1. ZrSiO4 (I41/amd), +4.5% biaxial strain in the (110) plane, other dimensions held: HSE06 calculated band gap 5.86 eV; vs observed: unstrained ZrSiO4 (body-centred tetragonal, I41/amd): band gap = 6.5 eV (approximate)
2. orthorhombic Ga1 N4 Sc2 Y1 (Cmmm, #65): HSE06 calculated band gap 1.56 eV
3. hexagonal S1 Sc6 Se5 (P-62m, #189): r2SCAN-L calculated band gap 0.00 eV
4. TiHf2S4Se2 (P-3m1): HSE06 calculated band gap 0.69 eV
5. CaMgS2 (P4/mmm), +3.6% biaxial strain in the (001) plane, other dimensions held: LC-ωPBE calculated band gap 7.89 eV
6. CsRbNa2S2 (P4mm): WC calculated band gap 2.38 eV
7. rhombohedral Ba1 La2 O6 Sn1 (R3, #146): RS-DDH calculated band gap 5.48 eV
8. orthorhombic K2 Pt1 S2 (Cmc2_1, #36): GW (G₀W₀@PBE) calculated band gap 2.59 eV
9. tetragonal Ge1 Ni1 Pd1 (P4/nmm, #129), uniaxial strain ∥ [001]: +0.5%: r2SCAN+rVV10 calculated band gap 0.00 eV
10. trigonal O1 Zr2 (P-31m, #162): HSE06 calculated band gap 0.00 eV
11. Rb2Ga2SiGe (P-6m2), +1% biaxial strain in the (0001) plane: PBEsol+SOC (remark: doubtful: the gap is so narrow that the bands may be crossed or inverted) calculated band gap 0.03 eV
12. orthorhombic S1 Sc2 Se2 (Immm, #71): LDA calculated band gap 0.29 eV
13. In5GaP4Sb2 (P3m1): PBEsol calculated band gap 0.00 eV
14. orthorhombic Al1 Cu1 In1 Zr1 (Pmmm, #47): HSE06 calculated band gap 0.00 eV
15. Ge2SnSi5 (Cm): HSE06 calculated band gap 0.56 eV
16. cubic As1 Rh1 Se1 (P2_13, #198): PBEsol calculated band gap 0.90 eV